Q: What does PBEsol give for Sc3Se4 in Cmmm?
A: The electrical resistivity at 300 K is 25.0 micro-ohm cm.

Q: What does r²SCAN give for Ca3PtZn2 in Pnma?
A: The electrical resistivity at 300 K is 51.4 micro-ohm cm.

Q: What does r²SCAN give for Sc2MgZn3 in P-3m1?
A: The electrical resistivity at 300 K is 32.5 micro-ohm cm.

Task: estimate the r²SCAN result for Nd3ZnO in Cmcm.
Answer: electrical resistivity at 300 K 91.3 micro-ohm cm